Simulation summary

Task: estimate the r2SCAN result for the (02-21) surface plane of BaSr3In5Ga3Ge15 (#146) (remark: may be polar).
Answer: E_surf 0.73 J/m²

Q: What does r2SCAN give for the (211) surface plane of Ba7Ru8O24 (#221)?
A: The E_surf is 1.16 J/m².

Task: estimate the r2SCAN result for the (001) surface plane of YAP (yttrium monoaluminate).
Answer: E_surf 1.81 J/m²

Task: estimate the r2SCAN result for the (40-1) surface plane of Na2BaMo2O8 (#15).
Answer: E_surf 0.32 J/m²